Simulation summary

germanium-I, substitutional Se (SeGe), Δμi = 0 for all elements, relative to the elemental phases
functional: HSE06
remark: an unsure finite-size correction; not checked against measurements
E_form (EF at midgap): 1.46 eV
equilibrium charge state for a mid-gap Fermi level: 1 e
formation energy (charge +2, Fermi level at VBM): 0.80 eV
formation energy (charge +1, Fermi level at VBM): 1.08 eV
formation energy (charge 0, Fermi level at VBM): 1.67 eV

vertical heterojunction of single-layer WS2 over single-layer MoS2 in parallel AbA BcB stacking, sites lettered from the bottom, anions in capitals, strained to a common lattice, doped by two symmetric gates, carriers at 300 K, atoms held fixed, steps are vacuum above minus below, each extrapolated to the plane midway between the outermost atoms
functional: rev-vdW-DF2 with spin-orbit coupling
remark: the same calculation in r2SCAN+rVV10 missed its lab check
potential step at a p-type carrier density of 3×10¹³ cm⁻²: 34.5 mV
potential step at a p-type carrier density of 1×10¹³ cm⁻²: -4.2 mV
potential step at a p-type carrier density of 0.3×10¹³ cm⁻²: -19.6 mV
potential step at zero carrier density: -26.6 mV
electrostatic potential step at ne = 0.3×10¹³ cm⁻²: -4.9 mV
electrostatic potential step at ne = 1×10¹³ cm⁻²: 36.3 mV

pristine (111) facet of Cu, ordered monolayer of the carboxylic acid C3H6O2 (R-COOH → RCOO* + ½ H2, R = ethyl)
functional: rev-vdW-DF2
remark: not checked against measurements; a small difference, which magnifies errors
reaction energy per additional molecule as coverage goes from 3.64 to 4.55 nm⁻² (negative if favourable): -0.9 eV
reaction energy per additional molecule as coverage goes from 4.55 to 5.21 nm⁻² (negative if favourable): -0.4 eV

TiSi2 (titanium disilicide) in Fddd, C54 phase, b < a < c, (011)[0-11] shear, all other stress components relaxed
functional: r2SCAN
elastic strain energy per atom at a shear strain of 1.4%: 1.2 meV per atom
elastic strain energy per atom at a shear strain of 3.5%: 7.5 meV per atom
elastic strain energy per atom at a shear strain of 7%: 29.0 meV per atom
elastic strain energy per atom at a shear strain of 10.5%: 63.4 meV per atom
elastic strain energy per atom at a shear strain of 14%: 109.7 meV per atom
elastic strain energy per atom at a shear strain of 17.5%: 164.4 meV per atom

amorphous In2O3, O atom (neighbours In at 2.04 Å (which has 5 O), In at 2.07 Å (5 O), In at 2.16 Å (5 O); 2.89 Å from the defect) at an O vacancy (charge 0; the missing O was bonded to 4 In; nearest metals In at 1.6 Å, In at 2.1 Å, In at 2.1 Å and In at 2.7 Å)
functional: r2SCAN with a full core hole
remark: such values missed their lab check; a learned potential made the glass; it may ionize in a larger cell
O K-edge XANES onset shift (same atom, with defect minus without): -0.28 eV
O K-edge XAS centroid shift vs. the same atom in the defect-free structure: 0.10 eV

RhZn13 in C2/m, r2SCAN structure, axes c < b < a
functional: r2SCAN+SOC + Boltzmann transport with a constant relaxation time
remark: the same calculation in r2SCAN missed its lab check on Hall coefficients for a constant mean free path; a component's sign depends on the scattering that is assumed
ordinary Hall coefficient R0 in the weak-field limit at 295 K, averaged over directions (negative for electron-like carriers): 1.74 ×10⁻¹⁰ m³/C

3C-carborundum, interstitial B (B_i), 1×10²⁰ cm⁻³ of defects in the +3 charge state, neglecting phonon-carrier scattering
functional: HSE06 (partly with r2SCAN force constants) + T-matrix and Boltzmann transport
remark: the same calculation in r2SCAN missed its lab check on dopants that give free carriers; the defect's scattering is probably a little low; may not be converged in the phonon mesh
lattice thermal conductivity κL at 300 K for a boundary mean free path of 20 nm: 30.4 W/m-K
lattice thermal conductivity κL at 300 K for a boundary mean free path of 100 nm: 74.4 W/m-K
lattice thermal conductivity κL at 300 K for a boundary mean free path of 1000 nm: 172 W/m-K

D019 Mg3Sn, structure optimized with r2SCAN
functional: PBEsol + Boltzmann transport with a constant mean free path
remark: the same calculation in r2SCAN missed its lab check
apparent carrier conc. n_Hall at 295 K (from magnitude of avg. RH): 2.32 ×10²² cm⁻³
μH/λ at 295 K (mean free path λ in nm): 2.51 cm²/(V s)

elemental silicon-I, substitutional Pt paired with interstitial F (Pt_Si–F_i), charge 0, spin 1/2, about Cs symmetry, nucleus: Si with 3 Si at 2.34 to 2.36 Å and 1 Pt at 2.35 Å, 2.35 Å from the atom with the most spin, mean of 2 alike
functional: PBEsol on HSE06 geometries
remark: not a gapped ground state in this method; sensitive to the k-mesh; rough, as it's sensitive to the k-mesh; the isotropic part lacks core polarization
isotropic part of the ²⁹Si hyperfine tensor: -44.0 MHz
²⁹Si dipolar hyperfine coupling T (A∥ = a_iso + 2T): -10.7 MHz

SiMe3(OMe) adsorbed on α-cristobalite SiO2(101) with 4.9 single silanols per nm², coverage 0.61 × 10¹⁴ cm⁻², molecular state
functional: RPA+rSE@PBEsol//r2SCAN+rVV10
remark: not checked against measurements
energy of adsorption, negative when adsorption is favorable: -0.79 eV

OH-terminated amorphous Al2O3 (7.2 OH nm⁻²), reaction O-H* + SiMe2(C2H4CF3)(NMe2) → O-SiMe2(C2H4CF3)* + HNMe2 (SiMe2(C2H4CF3)(NMe2) = (dimethylamino)dimethyl(3,3,3-trifluoropropyl)silane), 1.11 nm² of surface per supercell
functional: r2SCAN+rVV10
remark: not checked against measurements; one patch of a glass that a learned potential made; the gaseous product is hardly bound there; the slab has a lower form
ΔEr for forming the adsorbed products from the non-interacting reactants: -0.69 eV

Cr adatom on a freestanding h-BN monolayer
functional: dielectric-dependent range-separated hybrid r2SCAN
remark: the electrons may not be bound; such values missed their lab check
(0/-1) charge transition level above the VBM: 7.08 eV
absolute (0/-1) transition level (vacuum level = 0): -0.77 eV